{"compound": "Ir₃Ho₄", "space_group": "R3̄m", "method": "r2SCAN+D4, from the optical spectrum", "Drude plasma frequency [eV]": 4.00}
{"compound": "GeSb₃Te₆", "space_group": "R3", "method": "r2SCAN, from the optical spectrum", "Drude plasma frequency [eV]": 1.95}